Simulation summary

HSE06+BSE predicts that KClF6 (R-3m, #166) ((11-20) biaxial strain, ε = -0.8%) has a binding energy of the lowest Q = 0 exciton of 2.733 eV and an excitation energy of the lowest-lying bright excitonic state of 2.547 eV.